Calculated properties

Q: What does PET-OMAD-S (machine-learned potential) give for Ti4RuAlN2 (P-6m2)?
A: The formation energy is -1.25 eV/atom.

Q: What does BLYP give for YTaN₂ (R-3m, No. 166) (remark: doubtful: it includes the strain energy of another functional's geometry)?
A: The formation energy is -1.55 eV/atom.

Task: estimate the r2SCAN result for InGaAl4Sb4As2 (Cm).
Answer: formation energy -0.31 eV/atom

Q: What does r2SCAN+rVV10 give for Pb₆S₂SeTe₃ (C2/m, No. 12)?
A: The formation energy is -0.59 eV/atom.

Q: What does r2SCAN+SOC give for Rh₅Pt₄ (I4/mmm, No. 139) (remark: doubtful: it includes the strain energy of another functional's geometry)?
A: The formation energy is -0.02 eV/atom.

Q: What does N12 give for YMoN3 (C2/c) (remark: doubtful: it includes the strain energy of another functional's geometry)?
A: The formation energy is -0.79 eV/atom.

Q: What does HSE06 give for Fe3Ni5 (Cmmm)?
A: The formation energy is -0.20 eV/atom.

Task: estimate the r2SCAN-L result for CaPd2Au4 (I4/mmm) (remark: doubtful: it includes the strain energy of another functional's geometry).
Answer: formation energy -0.43 eV/atom

Task: estimate the PBEsol result for RhPt₂Ga₂ (P-3m1, No. 164).
Answer: formation energy -0.54 eV/atom

Task: estimate the vdW-DF2 result for Li₃LaAs₂ (P-3m1, No. 164) (remark: doubtful: it includes the strain energy of another functional's geometry).
Answer: formation energy -1.04 eV/atom

Task: estimate the SCAN+rVV10 result for V2Cl3Br3 (P-62m) (remark: doubtful: it includes the strain energy of another functional's geometry).
Answer: formation energy -1.47 eV/atom

Q: What does LDA give for CsZnBr3 (C2/m) (remark: doubtful: it relaxed to a cell whose proportions differ from the given one's by over 8%)?
A: The formation energy is -1.65 eV/atom.

Task: estimate the r2SCAN+D3(BJ) result for LaLu3O4Bi4S8 (I4mm).
Answer: formation energy -1.95 eV/atom

Task: estimate the r2SCAN result for BaIrAs2 (Cmcm).
Answer: formation energy -0.85 eV/atom

Q: What does r2SCAN+rVV10 give for BaCaAs2 (P-6m2) (remark: doubtful: it includes the strain energy of another functional's geometry)?
A: The formation energy is -1.29 eV/atom.

Q: What does PBEsol give for Ba₂VS₄ (P2₁/m, No. 11)?
A: The formation energy is -1.64 eV/atom.

Task: estimate the vdW-DF result for Sr₂Au₃Ag (Fmmm, No. 69) (remark: doubtful: it includes the strain energy of another functional's geometry).
Answer: formation energy -0.73 eV/atom

Task: estimate the SevenNet-0 (machine-learned potential) result for GdNi4In (F-43m).
Answer: formation energy -0.39 eV/atom

Q: What does PBEsol give for ZnHfN₂ (P3m1, No. 156)?
A: The formation energy is -1.06 eV/atom.

Task: estimate the MS-PBEl result for CoAg₂Cu (P3m1, No. 156) (remark: doubtful: it includes the strain energy of another functional's geometry).
Answer: formation energy 0.17 eV/atom

Task: estimate the r2SCAN result for YScAsTe (R3m, No. 160).
Answer: formation energy -1.62 eV/atom

Task: estimate the PBEsol+D3 result for Cd₂Hg₂ZnSe₄S (Cm, No. 8) (remark: doubtful: it includes the strain energy of another functional's geometry).
Answer: formation energy -0.42 eV/atom

Task: estimate the PET-MAD-S 1.6 (machine-learned potential) result for CuGaGe (F-43m).
Answer: formation energy 0.02 eV/atom

Q: What does rev-vdW-DF2 give for OsHBr₆ (C2/m, No. 12)?
A: The formation energy is -0.35 eV/atom.